First-principles data

WTiN (#8), biaxially strained by -2.25% in the (001) plane
functional: LDA
density of states within about 0.2 eV of the Fermi level: 0.364 states/eV per atom

SnMgAs₂ (#160), under uniaxial strain of -1.5% in the [112̄0] direction
functional: PBEsol
remark: doubtful: the k-mesh, or the interpolation on it, may be too coarse
density of states within about 0.2 eV of the Fermi level: 0.077 states/eV per atom